First-principles data

Sb3Se8 [R-3] by PBEsol => formation energy -0.1 eV per atom
ordered Zr₀.₅Ti₀.₅N [P4/mmm] by PBEsol (remark: doubtful: it includes the strain energy of another functional's geometry) => formation energy -2.1 eV per atom
Al₅N₂P₂As [R3m] by PBEsol => formation energy -0.6 eV per atom
Ti₂Hf₂CN [Pm] by PET-OMAD-S (machine-learned potential) => formation energy -1.0 eV per atom